SiH3(NiPr2) on bare hex-La2O3(0001), molecularly adsorbed at 0.83 per nm² by rev-vdW-DF2//r²SCAN+rVV10 (remark: not checked against measurements) -> energy of adsorption, negative when adsorption is favorable -0.80 eV
an extra P atom in amorphous Ni50Zr50, relaxed from the largest voids, mean over sites by r²SCAN (remark: a learned potential made the glass) -> Bader charge of P at rest -1.40 e, Bader volume of P at its equilibrium site 18.3 Å3, magnetic moment of P at rest 0 μB, shortest P–X distance (X = any atom), relaxed geometry 2.22 angstrom
hydroxylated α-cristobalite SiO2(101) (single silanols, 4.9 OH/nm²), reaction O-AlBr2* + H2O → O-AlBr(OH)* + HBr (co-reactant's ligand exchange; following O-H* + AlBr3 → O-AlBr2* + HBr; the grafted Al is bonded to one O and one OH of the surface), computational cell spanning 1.63 nm^2 by r²SCAN+rVV10 (remark: the saddle covers only part of the step; charges from the smooth valence density) -> QTAIM charge on the reacting Al atom at the transition state 2.45 e, QTAIM charge on the reacting Br atom at the transition state -0.70 e, QTAIM charge on the reacting O atom at the transition state -1.39 e, QTAIM charge on the reacting H atom at the transition state 0.65 e
one Ga atom on free-standing monolayer 1H-WSe2 with two neighbouring Se vacancies in the upper face by HSE06+rVV10 on r²SCAN+rVV10 geometries (remark: the same calculation in r2SCAN+rVV10 missed its lab check) -> adsorption energy at the most stable site, relative to the isolated atom (positive = bound) 2.70 eV, E_TS − E_free atom for penetration through the sheet 1.01 eV, energy relative to an adatom on the pristine sheet at its deepest site -1.77 eV, transition-state energy for passing through the sheet, relative to an adatom on the pristine sheet 1.94 eV
wurtzite GaN with Gd on 33.3% of the cation sites, (0001) film at -2% biaxial strain, one quasi-random Ga32Gd16N48 cell, uniform polarization reversal through the layered hexagonal structure by r²SCAN (remark: not checked against measurements) -> ΔE_sw (switching barrier) 393.5 meV per formula unit, energy offset of the reversed-polarization state from the starting state, without dopant migration 3.6 meV per formula unit
rearranged form of bare β-Si3N4(0001), recoil ejection of Si from the surface, kick along the outward normal to the Si atom, which has 3 Si-N bonds to the surface and lies 0.66 Å below the highest atom, 1.50 nm² cell at 0 K by r²SCAN molecular dynamics (remark: not checked against measurements; a weaker kick sends it skimming sideways, and might free it in the end; from the kinematics of one elastic head-on hit from behind, so not a sputtering threshold) -> kinematic minimum of the He ion energy for producing the threshold recoil 39.7 eV, kinematic minimum of the Ne ion energy for producing the threshold recoil 17.8 eV, kinematic minimum of the Ar ion energy for producing the threshold recoil 17.9 eV, kinematic minimum of the Kr ion energy for producing the threshold recoil 23.1 eV, kinematic minimum of the Xe ion energy for producing the threshold recoil 29.9 eV, minimum incident electron energy to transfer the threshold recoil energy 188 keV
GaN (gallium nitride), molybdenum on the gallium site, charge +1, spin 1, about C3v symmetry, nucleus: N with 4 Ga at 1.93 to 1.96 Å, 4.49 Å from the atom with the most spin, mean of 6 alike by r²SCAN on HSE06 geometries (remark: in a test radical the isotropic part was over 25% off the all-electron value) -> a_iso(¹⁴N) 0.61 MHz, dipolar hyperfine coupling T of ¹⁴N (A∥ = A_iso + 2T) 0.11 MHz
beta-silicon carbide, bismuth on the carbon site, net charge +1 e by HSE06 (partly with r²SCAN force constants) + T-matrix (remark: not checked against measurements; the defect's scattering is probably a little low; a charged defect's resonance can depend on the cell's size) -> lowest frequency of resonant phonon scattering, identified from phase shifts, sharp or broad 3.1 THz
vacancy-compensated Ga-doped Pca2₁ Hf0.5Zr0.5O2, Ga on 12.5% of cation sites and vacancies on 3.12% of O sites, ε_xx = ε_yy = 0% referred to the polar phase's (111) plane, this phase's own lowest-energy orientation, one SQS realization, Hf14Zr14Ga4O62 by r²SCAN+rVV10 -> volume per cation site 33.36 Å3, mean biaxial stress (tension positive) 0.3 GPa
amorphous In-Zn mixed oxide with a molar In-to-Zn ratio of 1:3, O atom (bonded to 4 Zn; 2.77 Å from the defect) at interstitial H (charge -1; as H on metal; nearest metals Zn at 1.6 Å, Zn at 1.9 Å, In at 2.2 Å, Zn at 3.0 Å and Zn at 3.1 Å) by HSE06 on r²SCAN geometries (remark: such values missed their lab check; a learned potential made the glass; usually not the lowest form at this charge) -> ¹⁷O QCC (C_Q) 1.74 MHz
reaction Si3H8* → SiH3SiHSiH3* + H* on Si-terminated IrSi(011) (axes b < a < c) precovered with 2.5 CH2CHCH2 per nm², periodic surface cell of 1.57 square nanometres by harmonic transition-state theory on optB88-vdW//rev-vdW-DF2 (remark: the same calculation in rev-vdW-DF2 missed its lab check on clean surfaces' barriers; it may split as it lands; the layer rearranges into a higher form than its reference, and a lower one may exist) -> log10 of the rate constant of the forward reaction in s⁻¹ at 200 °C 1.4, log10 of the rate constant of the forward reaction in s⁻¹ at 300 °C 3.3, log10 of the rate constant of the forward reaction in s⁻¹ at 400 °C 4.5
a-SiCN:H (21 at.% H, Si46N32C26H28), reaction Si-C + HCl → Si-Cl + H-C of one molecule with one Si-C bond, at one 1.96 Å bond picked for a low transition state and as typical, with the attacked Si bonded to 2 N and 2 C, and the leaving C to 1 H and 3 Si at angles of 106°, 114° and 120° to the bond, at the transition state by r²SCAN+rVV10 (remark: the glass is a bond-switching model) -> imaginary normal-mode frequency with the remainder of the glass matrix immobilized 736 1/cm, Si–C distance (attacked atom to leaving atom) 2.24 angstrom, Si(attacked)–Cl(molecule) distance 3.11 angstrom, separation between the incoming molecule's Cl and the transferred H 1.72 angstrom, distance between the leaving-group carbon and the transferring hydrogen 1.33 angstrom
reaction MoO2(acac)2* → MoO2(CH3C(O)CC(CH3)O)(acac)* + H* on Mo(110) precovered with 4.6 H per nm², 1.75 nm² cell, acac: acetylacetonate by harmonic transition-state theory on optB88-vdW//rev-vdW-DF2 (remark: the same calculation in rev-vdW-DF2 missed its lab check on clean surfaces' barriers; may be too fast, as any rise to the separated fragments isn't counted) -> log10 of the reactive uptake coefficient at 300 °C, excluding site blocking by the layer 0.0
a-InGaZnO (In:Ga:Zn = 3:2:1), O atom (bonded to 2 Ga and 1 Zn; 3.69 Å from the defect) at an O vacancy holding one H (charge -1; as H on metal; the missing O was bonded to 1 In, 1 Ga and 2 Zn; nearest metals Ga at 1.8 Å, Zn at 2.1 Å, In at 2.4 Å, Zn at 2.7 Å and Ga at 3.2 Å) by LAK on r²SCAN geometries (remark: such values missed their lab check; a learned potential made the glass; it may ionize in a larger cell; metals trap two of the electrons, and in HSE06 such forms are almost never as stable as charge +1) -> ¹⁷O QCC (C_Q) 5.08 MHz
clean Si(001)-2×1, band of the symmetric Si-C stretch of C bonded to four Si (mixed with the motion of the slab's own bonds; skeletal bend at C bonded to four Si; one mode per cell) at the reacting site after the step SiH2Cl2(g) → SiHCl2* + H* (at the two atoms of one dimer (bare Si and bare C)), 2.4 nm² cell by r²SCAN+rVV10 (remark: the product may have lower forms) -> harmonic wavenumber after deuteration (H → D) 513 1/cm
gaseous Ni(MeCp)(allyl), name: (allyl)(methylcyclopentadienyl)nickel by G0W0@ωB97X-D3(BJ)//ωB97X-D3(BJ) (remark: not checked against measurements) -> negative of the energy of occupied level 25 relative to vacuum, counted from the highest, degenerate levels grouped 26.8 eV